Calculations on SbSeCl (P6₃mc, #186) with DSH yield a calculated energy gap of 1.7 eV.
With r2SCAN, we obtain for NaFeAlH₆ (P312, #149) (+0.75% biaxial strain in the (0001) plane) a strain energy Es of 0.498 meV per atom and a half-trace of the in-plane stress tensor (compression negative) of 1.365 GPa.
With SevenNet-0 (machine-learned potential), we obtain for Mo₈Ru (I4/mmm, #139) (remark: without LO-TO splitting) a maximum zone-center phonon frequency (no LO-TO splitting) of 194 cm^-1.
With r2SCAN, we obtain for In₇N₃As₃Sb (Imm2, #44) a formation enthalpy of 0.0 eV per atom.
With r2SCAN, we obtain for LaBi₂O₄Cl (P4/mmm, #123) a volume of 18 A^3/atom.
With vdW-DF-cx, we obtain for CaCu₃Si₂ (P6/mmm, #191) a calculated energy gap of 0.0 eV.
Calculations on Ag₂O (disilver oxide) (Pnma, #62) with PBEsol (remark: doubtful) yield a lattice constant a of 6.971 angstrom.
With SevenNet-l3i5 (machine-learned potential), we obtain for Hf2TiVO8 (Pmmn) a highest Γ-point phonon frequency of the simulation cell of 773.6 cm^-1 and a relative energy vs. Imm2 ordering of -0.955 meV per atom.
Calculations on BaSr₃O₈ (Fmmm, #69) (-3% uniaxial strain along [001]) with PBEsol yield a strain energy Es of 9.411 meV per atom and a σ_uniaxial (tensile > 0) of -6.568 GPa.
With PBEsol, we obtain for TiCo₂PtSi₅ (P3m1, #156) a formation enthalpy of -0.6 eV per atom.
With HSE06, we obtain for Li₇TaO₆ (R3, #146) a volume of 9 A^3/atom.
With optPBE-vdW, we obtain for InAlPSb (P222₁, #17) a B0 of 52 GPa.
Calculations on Zr₂SnSe₆ (P3̄1m, #162) with HSE06+D3(BJ) yield a calculated min. direct gap of 0.835 eV.
With RPA@r2SCAN, we obtain for VGaO₃ (R3c, #161) a formation enthalpy of -2.3 eV per atom.
Calculations on ZnSnO₃ (zinc tin trioxide) (R32, #155) (on the lattice of ZnPbO3) with SevenNet-l3i5 (machine-learned potential) yield a stiffness matrix element C44 of 24.73 GPa, an isotropic Poisson ratio (VRH) of 0.378, a vL (polycrystal) of 4.611 km/s, a polycrystalline transverse sound velocity of 2.041 km/s and an elastic Debye temperature θD of 291.8 K.
With PET-MAD-S 1.6 (machine-learned potential), we obtain for MoWO₆ (P4mm, #99) (-1% biaxial strain in the (001) plane) a lowest optical-branch frequency at the BZ center (negative for an imaginary mode) of -127.6 cm^-1.